Relaxed structures from a DFT study of the reaction SiH2(NEt2)2 → SiH2(NEt2)* + NEt2* (dissociative adsorption) on bare α-Al2O3(0001)

They can include metastable forms, forms that only their symmetry keeps from distorting, and reference structures, such as a clean host or a free molecule. Many lattices were held, and may come from another functional. Learned potentials proposed many of the starting structures, and made any amorphous part.

A slab (56 Al, 8 C, 22 H, 2 N, 84 O and 1 Si atoms), relaxed in r2SCAN+rVV10 with the first 35 atoms held:
173
Lattice="12.5758 0 0 -6.2879 10.891 0 0 0 27.5" pbc="T T F"
Al 0.001 0 6
Al 8.085 1.556 6
Al 3.594 3.112 6
Al -0.897 4.668 6
Al 7.187 6.224 6
Al 2.696 7.78 6
Al -1.796 9.335 6
O 11.002 0.59 6.137
O 1.299 1.069 6.137
O 3.871 1.453 6.137
O 6.511 2.146 6.137
O 9.383 2.625 6.137
O -0.621 3.009 6.137
O 2.019 3.702 6.137
O 4.892 4.181 6.137
O 7.464 4.565 6.137
O -2.472 5.258 6.137
O 0.401 5.737 6.137
O 2.972 6.121 6.137
O 5.612 6.814 6.137
O -4.091 7.293 6.137
O -1.519 7.677 6.137
O 1.121 8.369 6.137
O 3.994 8.848 6.137
O 6.565 9.233 6.137
O -3.37 9.925 6.137
O -0.498 10.404 6.137
O 2.074 10.788 6.137
Al 5.39 1.038 7.002
Al 0.899 2.594 7.002
Al 8.984 4.149 7.002
Al 4.492 5.705 7.002
Al 0.001 7.261 7.002
Al -4.49 8.817 7.002
Al 3.594 10.373 7.002
Al 2.695 0.521 7.282
Al 10.783 2.074 7.283
Al 6.288 3.632 7.28
Al 1.797 5.185 7.283
Al -2.693 6.742 7.283
Al 5.391 8.298 7.282
Al 0.899 9.854 7.282
O 4.279 0.061 8.282
O 6.791 0.561 8.283
O 9.593 0.933 8.282
O -0.216 1.618 8.277
O 2.301 2.115 8.276
O 5.103 2.49 8.28
O 7.868 3.174 8.282
O 10.377 3.674 8.274
O 0.612 4.047 8.275
O 3.384 4.736 8.274
O 5.894 5.23 8.281
O 8.695 5.602 8.281
O -1.113 6.286 8.282
O 1.402 6.785 8.282
O 4.205 7.159 8.284
O 6.973 7.841 8.281
O -3.088 8.338 8.284
O -0.286 8.713 8.283
O 2.481 9.398 8.283
O 4.996 9.896 8.283
O -4.775 10.261 8.275
Al 0.009 0.004 9.175
Al 8.085 1.558 9.179
Al 3.588 3.117 9.17
Al -0.898 4.66 9.171
Al 7.187 6.224 9.178
Al 2.695 7.78 9.18
Al -1.796 9.334 9.181
Al 5.387 1.04 9.572
Al 0.9 2.593 9.609
Al 8.985 4.15 9.574
Al 4.491 5.706 9.575
Al 0 7.255 9.575
Al -4.49 8.818 9.574
Al 3.598 10.375 9.572
O 1.111 0.954 10.449
O -0.628 3.227 10.447
O 2.213 3.603 10.444
O 8.381 0.102 10.482
O 11.174 0.476 10.479
O 3.885 1.659 10.473
O 6.681 2.028 10.479
O 9.197 2.537 10.482
O 4.708 4.096 10.478
O 7.478 4.771 10.479
O -2.304 5.142 10.478
O 0.217 5.644 10.477
O 2.988 6.326 10.486
O 5.783 6.698 10.48
O 8.299 7.203 10.481
O -1.503 7.883 10.48
O 1.29 8.25 10.481
O 3.807 8.762 10.482
O 6.586 9.435 10.483
O -3.202 9.809 10.486
O -0.686 10.317 10.484
Al 2.676 0.543 11.477
Al 10.808 2.083 11.477
Al 6.282 3.631 11.474
Al 1.788 5.158 11.482
Al -2.689 6.735 11.476
Al 5.394 8.305 11.477
Al 0.897 9.852 11.478
Al 3.564 3.108 11.742
Al -0.875 4.644 11.746
Al 0.011 0.032 11.756
Al 8.092 1.559 11.758
Al 7.187 6.224 11.759
Al 2.692 7.769 11.76
Al -1.803 9.342 11.762
O 6.969 0.448 12.617
O 9.616 1.145 12.617
O -0.371 1.557 12.604
O 2.435 2.016 12.582
O 5.098 2.702 12.609
O 7.679 3.079 12.619
O -2.012 3.56 12.624
O 0.633 4.215 12.6
O 3.191 4.628 12.634
O 6.07 5.113 12.619
O 8.708 5.811 12.619
O -1.293 6.175 12.615
O 1.575 6.658 12.624
O 4.216 7.37 12.622
O 6.782 7.746 12.62
O -2.913 8.222 12.619
O -0.28 8.922 12.619
O 2.29 9.297 12.617
O 5.179 9.793 12.61
O -4.769 10.486 12.636
O -2.208 10.866 12.626
Al 5.389 1.041 12.686
Al 8.983 4.149 12.691
Al 4.491 5.705 12.692
Al -0.001 7.258 12.698
Al -4.492 8.819 12.679
Al 3.594 10.369 12.672
Al 0.908 2.598 13.133
H 3.578 2.837 14.62
H -0.741 4.685 14.633
H 12.273 0.124 14.925
H 2.105 0.765 14.92
H 10.773 2.149 14.957
N 0.848 2.448 15.111
H 1.686 4.366 15.332
Si -0.637 1.439 15.498
C 2.039 1.635 15.581
C 3.366 2.374 15.584
C -0.415 4.586 15.669
H 4.155 1.643 15.787
C 0.871 3.792 15.784
H -0.236 5.591 16.065
H -1.232 4.151 16.251
H 3.421 3.133 16.367
H 1.821 1.289 16.601
H 1.122 3.628 16.841
H 4.667 9.421 16.796
N 11.701 1.19 17.177
H 10.162 2.591 17.315
H -5.762 10.533 17.313
C 4.894 9.723 17.823
C 5.906 10.865 17.826
C 10.783 1.985 17.985
H 3.958 10.012 18.308
H 5.291 8.854 18.355
H 10.087 1.316 18.51
H -0.476 3.631 18.499
H -0.079 0.207 18.856
C -1.102 2.888 19
H -1.839 3.419 19.608
H -0.465 2.312 19.676

A slab (56 Al, 8 C, 22 H, 2 N, 84 O and 1 Si atoms), relaxed in r2SCAN+rVV10 with the first 35 atoms held:
173
Lattice="12.5758 0 0 -6.2879 10.891 0 0 0 27.5" pbc="T T F"
Al 0.001 0 6
Al 8.085 1.556 6
Al 3.594 3.112 6
Al -0.897 4.668 6
Al 7.187 6.224 6
Al 2.696 7.78 6
Al -1.796 9.335 6
O 11.002 0.59 6.137
O 1.299 1.069 6.137
O 3.871 1.453 6.137
O 6.511 2.146 6.137
O 9.383 2.625 6.137
O -0.621 3.009 6.137
O 2.019 3.702 6.137
O 4.892 4.181 6.137
O 7.464 4.565 6.137
O -2.472 5.258 6.137
O 0.401 5.737 6.137
O 2.972 6.121 6.137
O 5.612 6.814 6.137
O -4.091 7.293 6.137
O -1.519 7.677 6.137
O 1.121 8.369 6.137
O 3.994 8.848 6.137
O 6.565 9.233 6.137
O -3.37 9.925 6.137
O -0.498 10.404 6.137
O 2.074 10.789 6.137
Al 5.391 1.038 7.002
Al 0.899 2.594 7.002
Al 8.984 4.149 7.002
Al 4.492 5.705 7.002
Al 0.001 7.261 7.002
Al -4.491 8.817 7.002
Al 3.594 10.373 7.002
Al 2.701 0.521 7.282
Al 10.788 2.081 7.278
Al 6.283 3.635 7.283
Al 1.796 5.182 7.284
Al -2.695 6.742 7.286
Al 5.394 8.291 7.283
Al 0.89 9.852 7.279
O 4.286 0.057 8.277
O 6.813 0.55 8.296
O 9.581 0.933 8.284
O -0.235 1.593 8.291
O 2.294 2.111 8.272
O 5.108 2.486 8.277
O 7.871 3.188 8.277
O 10.371 3.669 8.276
O 0.608 4.041 8.263
O 3.385 4.742 8.272
O 5.89 5.239 8.278
O 8.692 5.603 8.282
O -1.115 6.287 8.274
O 1.397 6.782 8.275
O 4.198 7.181 8.298
O 6.97 7.843 8.282
O -3.09 8.335 8.286
O -0.286 8.709 8.276
O 2.483 9.4 8.289
O 4.997 9.912 8.29
O -4.761 10.255 8.267
Al 8.076 1.597 9.156
Al 3.591 3.115 9.177
Al -0.896 4.669 9.164
Al 7.183 6.224 9.182
Al 2.665 7.763 9.194
Al -1.793 9.329 9.182
Al -6.23 10.867 9.174
Al 3.591 10.376 9.475
Al 5.373 1.024 9.604
Al 0.911 2.591 9.615
Al 8.987 4.163 9.598
Al 4.487 5.712 9.588
Al -0.012 7.253 9.59
Al -4.481 8.808 9.596
O 1.069 0.938 10.443
O 6.706 2.026 10.44
O -0.63 3.235 10.403
O 2.215 3.608 10.427
O 3.862 1.659 10.453
O 9.196 2.504 10.495
O 4.708 4.094 10.469
O 7.464 4.767 10.475
O -2.296 5.149 10.468
O 0.212 5.641 10.466
O 2.983 6.353 10.484
O 5.785 6.707 10.489
O 8.298 7.187 10.487
O -1.518 7.878 10.48
O 1.289 8.249 10.467
O 3.809 8.849 10.539
O 6.573 9.443 10.466
O -3.198 9.815 10.488
O -0.679 10.285 10.468
O 8.469 0.071 10.596
O 11.021 0.449 10.598
Al 10.866 2.15 11.412
Al 2.675 0.549 11.501
Al 6.254 3.629 11.462
Al 1.771 5.137 11.488
Al -2.691 6.726 11.481
Al 5.422 8.303 11.523
Al 0.862 9.82 11.519
Al 8.012 1.571 11.729
Al 0.018 0.035 11.818
Al 3.535 3.082 11.76
Al -0.873 4.653 11.752
Al 7.19 6.208 11.763
Al 2.667 7.754 11.802
Al -1.812 9.346 11.76
Al 3.594 10.328 12.028
O 6.912 0.452 12.574
O -0.392 1.588 12.557
O 2.385 2.009 12.565
O 5.092 2.676 12.581
O 7.665 3.072 12.624
O -2.044 3.543 12.57
O 0.622 4.189 12.562
O 3.185 4.627 12.617
O 6.066 5.101 12.627
O 8.703 5.784 12.638
O -1.312 6.162 12.632
O 1.552 6.647 12.638
O 4.215 7.352 12.618
O 6.801 7.734 12.642
O -2.912 8.214 12.63
O -0.301 8.892 12.64
O 2.296 9.316 12.584
O 5.145 9.801 12.593
O -4.76 10.465 12.644
O -2.194 10.868 12.637
Al 4.486 5.69 12.739
O 9.525 1.083 12.787
Al -0.021 7.23 12.818
Al -4.482 8.809 12.789
Al 8.972 4.133 12.87
Al 5.37 1.045 12.981
Al 0.878 2.608 13.287
Si 9.619 1.401 14.455
H 6.108 2.102 14.609
H 0.854 9.255 14.627
H 9.299 2.857 14.662
H 1.452 5.211 14.805
H 0.444 0.46 14.934
H 10.974 1.035 14.851
H 5.74 0.327 15.033
H 2.908 0.67 14.979
N 0.818 2.505 15.103
H 3.252 9.73 15.164
H -0.242 5.018 15.271
N 8.461 0.608 15.416
C 6.022 1.332 15.394
C 0.912 1.16 15.64
C 0.791 4.931 15.629
C 1.242 9.181 15.644
H 1.548 8.147 15.835
C 2.44 10.104 15.797
C 2.337 0.668 15.914
C 7.376 1.261 16.124
H 5.222 1.668 16.059
C 1.074 3.514 16.104
H -3.956 10.537 16.315
H 7.658 2.29 16.375
H 0.446 9.423 16.356
H 2.118 3.488 16.477
H 0.936 5.637 16.454
H 0.323 1.089 16.574
H 2.844 1.305 16.644
H 2.803 10.075 16.837
H 0.446 3.307 16.992
H 7.229 0.743 17.08

A slab (56 Al, 8 C, 22 H, 2 N, 84 O and 1 Si atoms), relaxed in r2SCAN+rVV10 with the first 35 atoms held:
173
Lattice="12.5758 0 0 -6.2879 10.891 0 0 0 27.5" pbc="T T F"
Al 0.001 0 6
Al 8.085 1.556 6
Al 3.594 3.112 6
Al -0.897 4.668 6
Al 7.187 6.224 6
Al 2.696 7.78 6
Al -1.796 9.335 6
O 11.002 0.59 6.137
O 1.299 1.069 6.137
O 3.871 1.453 6.137
O 6.511 2.146 6.137
O 9.383 2.625 6.137
O -0.621 3.009 6.137
O 2.019 3.702 6.137
O 4.892 4.181 6.137
O 7.464 4.565 6.137
O -2.472 5.258 6.137
O 0.401 5.737 6.137
O 2.972 6.121 6.137
O 5.612 6.814 6.137
O -4.091 7.293 6.137
O -1.519 7.677 6.137
O 1.121 8.369 6.137
O 3.994 8.848 6.137
O 6.565 9.233 6.137
O -3.37 9.925 6.137
O -0.498 10.404 6.137
O 2.074 10.789 6.137
Al 5.391 1.038 7.002
Al 0.899 2.594 7.002
Al 8.984 4.149 7.002
Al 4.492 5.705 7.002
Al 0.001 7.261 7.002
Al -4.491 8.817 7.002
Al 3.594 10.373 7.002
Al 2.7 0.521 7.282
Al 10.788 2.081 7.278
Al 6.282 3.635 7.283
Al 1.797 5.183 7.283
Al -2.695 6.742 7.285
Al 5.394 8.291 7.284
Al 0.89 9.852 7.28
O 4.287 0.058 8.279
O 6.813 0.55 8.296
O 9.581 0.932 8.285
O -0.234 1.592 8.29
O 2.295 2.11 8.274
O 5.107 2.485 8.279
O 7.87 3.188 8.275
O 10.371 3.67 8.273
O 0.611 4.041 8.26
O 3.386 4.741 8.275
O 5.888 5.237 8.279
O 8.691 5.603 8.281
O -1.114 6.289 8.271
O 1.398 6.784 8.274
O 4.198 7.18 8.298
O 6.97 7.842 8.283
O -3.09 8.333 8.285
O -0.287 8.71 8.276
O 2.483 9.4 8.29
O 4.996 9.913 8.291
O -4.762 10.255 8.266
Al 8.076 1.6 9.151
Al 3.592 3.114 9.182
Al -0.895 4.671 9.157
Al 7.181 6.221 9.184
Al 2.666 7.763 9.195
Al -1.796 9.329 9.181
Al -6.228 10.865 9.174
Al 3.589 10.375 9.479
Al 5.373 1.024 9.605
Al 0.913 2.592 9.611
Al 8.986 4.166 9.6
Al 4.487 5.709 9.591
Al -0.011 7.256 9.589
Al -4.484 8.803 9.595
O 1.067 0.941 10.446
O 6.704 2.029 10.438
O -0.628 3.237 10.39
O 2.217 3.602 10.432
O 3.863 1.658 10.463
O 9.197 2.501 10.488
O 4.709 4.089 10.478
O 7.462 4.769 10.474
O -2.292 5.155 10.46
O 0.214 5.643 10.458
O 2.982 6.352 10.483
O 5.783 6.705 10.49
O 8.297 7.185 10.489
O -1.515 7.878 10.485
O 1.286 8.251 10.472
O 3.805 8.846 10.539
O 6.569 9.443 10.463
O -3.201 9.81 10.479
O -0.679 10.284 10.471
O 8.469 0.071 10.602
O 11.016 0.452 10.605
Al 10.871 2.16 11.398
Al 2.669 0.542 11.494
Al 6.256 3.628 11.471
Al 1.772 5.136 11.488
Al -2.694 6.721 11.483
Al 5.42 8.302 11.523
Al 0.86 9.824 11.526
Al 8.012 1.578 11.719
Al -0.871 4.662 11.736
Al 0.01 0.037 11.822
Al 3.539 3.079 11.773
Al 7.192 6.202 11.767
Al 2.666 7.755 11.799
Al -1.816 9.338 11.755
Al 3.59 10.332 12.041
O -2.037 3.551 12.547
O 0.618 4.187 12.544
O 6.907 0.468 12.568
O -0.4 1.593 12.56
O 2.393 2 12.588
O 5.096 2.671 12.612
O 7.674 3.079 12.611
O 3.185 4.627 12.618
O 6.064 5.099 12.633
O 8.706 5.774 12.641
O -1.307 6.165 12.63
O 1.55 6.649 12.636
O 4.213 7.352 12.616
O 6.798 7.729 12.642
O -2.918 8.209 12.628
O 2.293 9.317 12.588
O 5.142 9.799 12.594
O -4.767 10.46 12.633
O -2.214 10.856 12.619
Al 4.485 5.691 12.743
O -0.305 8.904 12.662
O 9.512 1.085 12.807
Al -0.021 7.24 12.815
Al -4.487 8.807 12.79
Al 8.985 4.126 12.904
Al 5.347 1.027 12.971
Al 0.882 2.607 13.281
Si 9.56 1.427 14.462
H 9.347 2.924 14.577
H -0.335 10.795 14.625
H 2.477 0.603 14.792
H 7.078 2.385 14.915
H -0.724 4.168 14.882
H 1.425 5.451 14.927
H 1.996 8.993 14.893
H 10.864 0.999 14.974
H 4.938 1.402 15.055
N 0.802 2.767 15.093
C 5.773 0.726 15.336
N 8.31 0.801 15.434
C 7.061 1.529 15.596
C 0.065 3.908 15.6
H 1.028 0.123 15.677
C 1.96 0.694 15.753
C 0.909 5.163 15.849
H 0.587 9.216 15.947
C 1.679 9.227 15.913
C 1.657 2.15 16.079
H 5.383 0.221 16.221
H 2.621 2.685 16.215
H 0.282 6 16.189
C 2.262 10.57 16.348
H 2.584 0.242 16.532
H -0.451 3.635 16.541
H 3.346 10.454 16.455
H 7 1.94 16.616
H 1.665 4.99 16.621
H 2.034 8.438 16.584
H 1.162 2.194 17.066
H 1.882 10.852 17.342

A slab (56 Al, 8 C, 22 H, 2 N, 84 O and 1 Si atoms), relaxed in r2SCAN+rVV10 with the first 35 atoms held:
173
Lattice="12.5758 0 0 -6.2879 10.891 0 0 0 27.5" pbc="T T F"
Al 0.001 0 6
Al 8.085 1.556 6
Al 3.594 3.112 6
Al -0.897 4.668 6
Al 7.187 6.224 6
Al 2.696 7.78 6
Al -1.796 9.335 6
O 11.002 0.59 6.137
O 1.299 1.069 6.137
O 3.871 1.453 6.137
O 6.511 2.146 6.137
O 9.383 2.625 6.137
O -0.621 3.009 6.137
O 2.019 3.702 6.137
O 4.892 4.181 6.137
O 7.464 4.565 6.137
O -2.472 5.258 6.137
O 0.401 5.737 6.137
O 2.972 6.121 6.137
O 5.612 6.814 6.137
O -4.091 7.293 6.137
O -1.519 7.677 6.137
O 1.121 8.369 6.137
O 3.994 8.848 6.137
O 6.565 9.233 6.137
O -3.37 9.925 6.137
O -0.498 10.404 6.137
O 2.074 10.789 6.137
Al 5.391 1.038 7.002
Al 0.899 2.594 7.002
Al 8.984 4.149 7.002
Al 4.492 5.705 7.002
Al 0.001 7.261 7.002
Al -4.491 8.817 7.002
Al 3.594 10.373 7.002
Al 2.701 0.521 7.281
Al 10.788 2.081 7.278
Al 6.283 3.635 7.282
Al 1.796 5.183 7.284
Al -2.695 6.742 7.286
Al 5.394 8.291 7.284
Al 0.89 9.852 7.28
O 4.286 0.058 8.277
O 6.813 0.55 8.295
O 9.581 0.931 8.284
O -0.235 1.592 8.29
O 2.294 2.11 8.274
O 5.107 2.486 8.277
O 7.87 3.189 8.274
O 10.372 3.669 8.274
O 0.61 4.041 8.261
O 3.386 4.742 8.274
O 5.888 5.238 8.278
O 8.692 5.603 8.281
O -1.113 6.288 8.273
O 1.398 6.783 8.276
O 4.198 7.181 8.298
O 6.97 7.842 8.283
O -3.09 8.333 8.285
O -0.286 8.709 8.276
O 2.482 9.4 8.291
O 4.996 9.913 8.292
O -4.761 10.254 8.266
Al 8.076 1.601 9.148
Al 3.593 3.115 9.18
Al -0.896 4.67 9.162
Al 7.181 6.221 9.184
Al 2.666 7.763 9.196
Al -1.795 9.329 9.181
Al -6.228 10.865 9.171
Al 3.588 10.375 9.48
Al 5.373 1.024 9.603
Al 0.915 2.592 9.612
Al 8.987 4.167 9.601
Al 4.487 5.71 9.59
Al -0.011 7.254 9.589
Al -4.483 8.803 9.596
O 1.065 0.939 10.444
O 6.704 2.03 10.434
O -0.623 3.236 10.397
O 2.217 3.608 10.428
O 3.864 1.66 10.456
O 9.197 2.501 10.485
O 4.709 4.091 10.477
O 7.461 4.77 10.471
O -2.29 5.154 10.461
O 0.216 5.642 10.466
O 2.983 6.353 10.485
O 5.783 6.706 10.49
O 8.298 7.184 10.49
O -1.514 7.878 10.486
O 1.286 8.251 10.474
O 3.805 8.846 10.54
O 6.57 9.444 10.465
O -3.202 9.81 10.48
O -0.679 10.284 10.469
O 8.468 0.071 10.601
O 11.014 0.451 10.608
Al 10.869 2.159 11.4
Al 2.669 0.545 11.494
Al 6.256 3.63 11.468
Al 1.775 5.137 11.489
Al -2.693 6.718 11.484
Al 5.42 8.302 11.524
Al 0.859 9.826 11.525
Al 8.008 1.58 11.714
Al -0.868 4.659 11.747
Al 0.012 0.034 11.819
Al 3.539 3.081 11.766
Al 7.194 6.202 11.767
Al 2.668 7.757 11.801
Al -1.817 9.339 11.755
Al 3.591 10.337 12.045
O -2.038 3.549 12.547
O 6.905 0.47 12.565
O -0.403 1.585 12.566
O 2.385 2.007 12.565
O 5.095 2.673 12.607
O 7.671 3.081 12.605
O 0.625 4.188 12.562
O 3.187 4.627 12.62
O 6.066 5.101 12.632
O 8.707 5.771 12.642
O -1.307 6.166 12.631
O 1.552 6.65 12.638
O 4.214 7.353 12.619
O 6.8 7.73 12.642
O -2.917 8.209 12.628
O 2.293 9.319 12.589
O 5.142 9.8 12.596
O -4.767 10.463 12.641
O -2.214 10.859 12.616
Al 4.487 5.692 12.744
O -0.305 8.906 12.66
O 9.506 1.094 12.805
Al -0.02 7.241 12.806
Al -4.485 8.809 12.791
Al 8.985 4.122 12.916
Al 5.347 1.03 12.971
Al 0.874 2.603 13.283
Si 9.541 1.463 14.454
H 9.312 2.961 14.564
H -0.332 10.818 14.631
H 1.549 5.177 14.75
H 2.756 0.494 14.945
H 1.883 9.045 14.87
H 0.29 0.487 14.952
H 10.838 1.05 14.977
H 4.942 1.438 15.022
H 7.064 2.428 14.953
N 0.813 2.497 15.104
C 5.763 0.758 15.328
N 8.299 0.836 15.433
H -0.072 5.057 15.447
C 0.822 1.15 15.647
C 7.049 1.555 15.612
C 0.995 4.913 15.654
C 2.21 0.55 15.892
C 1.637 9.266 15.912
H 0.55 9.266 16.024
C 1.266 3.475 16.07
H 5.341 0.264 16.206
H 2.351 3.39 16.289
H -4.157 10.428 16.308
C 2.266 10.595 16.329
H 3.352 10.457 16.384
H 1.291 5.598 16.456
H 2.029 8.464 16.545
H 0.252 1.126 16.595
H 2.786 1.151 16.603
H 6.987 1.939 16.642
H 0.762 3.282 17.035
H 1.937 10.875 17.341

A slab (56 Al, 8 C, 22 H, 2 N, 84 O and 1 Si atoms), relaxed in r2SCAN+rVV10 with the first 35 atoms held:
173
Lattice="12.5758 0 0 -6.2879 10.891 0 0 0 27.5" pbc="T T F"
Al 0.001 0 6
Al 8.085 1.556 6
Al 3.594 3.112 6
Al -0.897 4.668 6
Al 7.187 6.224 6
Al 2.696 7.78 6
Al -1.796 9.335 6
O 11.002 0.59 6.137
O 1.299 1.069 6.137
O 3.871 1.453 6.137
O 6.511 2.146 6.137
O 9.383 2.625 6.137
O -0.621 3.009 6.137
O 2.019 3.702 6.137
O 4.892 4.181 6.137
O 7.464 4.565 6.137
O -2.472 5.258 6.137
O 0.401 5.737 6.137
O 2.972 6.121 6.137
O 5.612 6.814 6.137
O -4.091 7.293 6.137
O -1.519 7.677 6.137
O 1.121 8.369 6.137
O 3.994 8.848 6.137
O 6.565 9.233 6.137
O -3.37 9.925 6.137
O -0.498 10.404 6.137
O 2.074 10.788 6.137
Al 5.39 1.038 7.002
Al 0.899 2.594 7.002
Al 8.984 4.149 7.002
Al 4.492 5.705 7.002
Al 0.001 7.261 7.002
Al -4.49 8.817 7.002
Al 3.594 10.373 7.002
Al 2.699 0.52 7.282
Al 10.782 2.076 7.273
Al 6.286 3.634 7.278
Al 1.799 5.185 7.286
Al -2.694 6.744 7.282
Al 5.389 8.296 7.282
Al 0.898 9.849 7.281
O 4.281 0.056 8.285
O 6.787 0.551 8.275
O 9.594 0.929 8.279
O -0.212 1.618 8.283
O 2.301 2.11 8.285
O 5.103 2.485 8.277
O 7.861 3.179 8.261
O 10.383 3.674 8.278
O 0.611 4.043 8.283
O 3.383 4.732 8.272
O 5.887 5.234 8.268
O 8.699 5.607 8.281
O -1.113 6.291 8.282
O 1.401 6.783 8.288
O 4.202 7.155 8.274
O 6.974 7.848 8.276
O -3.084 8.341 8.283
O -0.283 8.709 8.287
O 2.477 9.398 8.286
O 4.994 9.897 8.282
O -4.766 10.27 8.278
Al 8.064 1.555 9.135
Al 3.601 3.119 9.176
Al -0.898 4.682 9.168
Al 7.172 6.231 9.172
Al 2.703 7.769 9.184
Al -1.789 9.329 9.187
Al -6.268 10.883 9.159
Al 5.379 1.03 9.582
Al 0.935 2.595 9.607
Al 8.954 4.192 9.586
Al 4.49 5.703 9.582
Al 0.013 7.256 9.592
Al -4.479 8.813 9.582
Al 3.583 10.345 9.592
O 11.194 0.497 10.449
O 9.157 2.529 10.389
O 2.221 3.602 10.443
O 7.44 4.79 10.429
O 8.393 0.132 10.496
O 1.081 0.977 10.505
O 3.882 1.653 10.47
O 6.68 2.026 10.459
O -0.623 3.208 10.451
O 4.714 4.088 10.475
O -2.275 5.094 10.495
O 0.213 5.626 10.484
O 2.987 6.32 10.488
O 5.78 6.709 10.47
O 8.309 7.199 10.467
O -1.496 7.866 10.494
O 1.304 8.261 10.491
O 3.809 8.734 10.455
O 6.586 9.451 10.459
O -3.193 9.809 10.493
O -0.667 10.309 10.494
Al 10.718 2.099 11.092
Al 2.691 0.539 11.503
Al 6.308 3.643 11.469
Al 1.785 5.147 11.49
Al -2.693 6.695 11.488
Al 5.392 8.307 11.453
Al 0.932 9.857 11.501
Al 8.066 1.589 11.709
Al 3.583 3.102 11.749
Al 7.207 6.209 11.745
Al 0.017 0.02 11.752
Al -0.89 4.605 11.781
Al 2.702 7.785 11.765
Al -1.783 9.325 11.767
O 5.163 9.805 12.539
O 7.007 0.47 12.642
O 9.71 1.18 12.572
O 2.453 2.006 12.577
O 5.127 2.696 12.604
O 7.735 3.1 12.555
O 0.618 4.159 12.59
O 3.192 4.623 12.631
O 6.073 5.117 12.613
O 8.725 5.758 12.555
O -1.293 6.13 12.642
O 1.576 6.659 12.62
O 4.224 7.373 12.632
O 6.793 7.748 12.602
O -2.897 8.205 12.627
O -0.255 8.907 12.631
O 2.337 9.33 12.634
O -4.775 10.474 12.638
O -2.181 10.854 12.63
Al 5.406 1.038 12.742
O 10.491 3.406 12.695
Al 4.492 5.703 12.728
Al -0.008 7.233 12.743
Al -4.474 8.807 12.725
O -0.392 1.556 12.859
Al 3.642 10.314 13.117
Al 8.88 4.195 13.269
Al 1.082 2.673 13.387
Si 10.8 1.939 13.747
N 10.386 0.33 14.738
H 6.122 10.733 14.833
H -1.424 2.727 14.928
H -1.939 5.302 14.921
H 8.443 1.109 14.992
H 1.098 2.641 14.971
H 6.836 3.734 15.046
N 8.867 4.183 15.096
H 4.895 8.596 15.093
H 7.168 5.439 15.317
C 5.256 10.689 15.498
C 9.135 0.481 15.568
C 7.505 4.415 15.588
C -2.719 5.104 15.671
H 2.369 10.388 15.655
H -3.192 6.088 15.853
C 5.042 9.256 15.955
H 11.76 0.461 16.342
H 5.92 8.899 16.499
H 4.18 9.16 16.622
H -1.394 3.765 16.76
C 9.333 1.077 16.945
H 9.75 2.082 16.887
C -2.013 4.647 16.948
C 7.276 4.25 17.086
H 6.209 4.348 17.308
H -1.345 5.439 17.306
H 8.357 1.148 17.433
H 7.612 3.273 17.44
H 9.968 0.455 17.579
H 7.799 5.017 17.662
H 9.864 4.407 17.75
